Computed values

Task: estimate the PBEsol result for modified-fluorite RuO2.
Answer: electron-phonon coupling constant λ 0.253 and electronic mean free path at T = 300 K 8.181 nm

Q: What does PBEsol give for PdCoO2 delafossite (+3.6% shear strain between [11-20] and [1-100])?
A: The electron-phonon coupling constant λ is 0.053 and the electronic mean free path at T = 300 K is 47.14 nm.

Task: estimate the r2SCAN result for Sc2NiZn (Fm-3m).
Answer: electron-phonon coupling constant λ 0.458 and electronic mean free path at T = 300 K 4.270 nm

Q: What does r2SCAN give for ZrNbCN (Pmma)?
A: The electron-phonon coupling constant λ is 0.313 and the electronic mean free path at T = 300 K is 10.31 nm.

Task: estimate the r2SCAN result for TiGeSi (Fdd2).
Answer: electron-phonon coupling constant λ 0.322 and electronic mean free path at T = 300 K 10.99 nm

Q: What does PBEsol give for MgCu2-type BaPt2?
A: The electron-phonon coupling constant λ is 0.349 and the electronic mean free path at T = 300 K is 8.208 nm.

Task: estimate the r2SCAN result for Ti2CN (Pmmn).
Answer: electron-phonon coupling constant λ 0.407 and electronic mean free path at T = 300 K 7.587 nm

Task: estimate the r2SCAN result for MgZrRhCu (F-43m).
Answer: electron-phonon coupling constant λ 0.679 and electronic mean free path at T = 300 K 3.073 nm